formula, symmetry, case, method, remark, surface energy γ [J/m^2]
Hf5Ga, Cmmm, "(010) surface, 13.1 Å film", DFT (PBEsol), -, 2.06
full-Heusler NbNi2Sn (1 1 0) surface, -, 6.5 Å slab, r2SCAN+rVV10, -, 1.85
tetragonal Mg3Sc4Rh (1 1 0) surface, P4/mmm, 4.6 Å slab, DFT (r2SCAN), -, 1.13
orthorhombic Hg2ZnS3 (0 1 0) surface, Cmc21, 10.5 Å slab, WC, doubtful: it includes the strain energy of another functional's geometry, 0.28
hexagonal Ca2Ag (10-10) surface, P-62m, 7.1 Å slab, DFT (r2SCAN), -, 0.57
hexagonal ScCuGe (10-10) surface, P-62m, 16.7 Å slab, PET-OMAD-S (machine-learned potential), -, 1.77
tetragonal NaMg2AlS4 (1 0 0) surface, I-42m, 6.0 Å slab, hybrid DFT (HSE06), -, 0.71
KMnSbI6, P312, "(11-20) surface, 3.8 Å film", DFT (r2SCAN), doubtful: a label or description may not fit the structure that was computed, 0.12
rhombohedral Sc2BiS (11-20) surface, R-3m, 5.7 Å slab, rev-vdW-DF2, doubtful: it includes the strain energy of another functional's geometry, 1.02
tetragonal Co2AgCu (1 0 0) surface, I4/mmm, 3.6 Å slab, EAM (force field), -, 1.50
monoclinic Mn3Pd7 (1 0 0) surface, C2/m, 6.8 Å slab, hybrid DFT (HSE06), not the ground state; doubtful: it includes the strain energy of another functional's geometry, 1.47
orthorhombic Ag2ZnF5 (0 0 1) surface, Cmcm, 15.9 Å slab, DFT (PBEsol), -, 0.21
orthorhombic TiV5 (1 0 0) surface, Cmmm, 8.6 Å slab, DFT (r2SCAN), -, 2.43
CoVO4, C2/m, "(001) surface, 11.8 Å film", r2SCAN+rVV10, doubtful: it includes the strain energy of another functional's geometry, 1.21
tetragonal CaScTaIr2 (1 0 0) surface, I-4m2, 4.3 Å slab, optB88-vdW, doubtful: it includes the strain energy of another functional's geometry, 1.61
rhombohedral CsCrSe2 (11-20) surface, R-3m, 3.9 Å slab, HISS, doubtful: it includes the strain energy of another functional's geometry, 0.27
triclinic Ni2SeTe2 (1 0 0) surface, P-1, 10.9 Å slab, PET-OMat-S (machine-learned potential), "doubtful: the cells may differ in a second way, such as a distortion that only some of them made, so their differences needn't come from the stated change", 0.24
Co3AgCu2, P3m1, "(11-20) surface, 6.4 Å film", EAM (force field), -, 1.64
orthorhombic CuPtSb (0 0 1) surface, Cmce, 9.7 Å slab, DFT (r2SCAN), -, 1.29
orthorhombic CaY2Se4 (1 1 0) surface, Imma, 14.5 Å slab, MS1, doubtful: it includes the strain energy of another functional's geometry, 0.37
Ba2MgBi2, Cmc21, "(110) surface, 4.8 Å film", r2SCAN+SOC, doubtful: it includes the strain energy of another functional's geometry, 0.52
trigonal MnFe2Ni (11-20) surface, P3m1, 4.9 Å slab, HSE12s, doubtful: it includes the strain energy of another functional's geometry, 1.04
VCo3Ga2, P4/mmm, "(110) surface, 7.6 Å film", rev-vdW-DF2, doubtful: it includes the strain energy of another functional's geometry, 2.10
monoclinic SrTlO2Br (0 1 0) surface, P21/m, 6.5 Å slab, MACE-MPA-0 (machine-learned potential), -, 0.40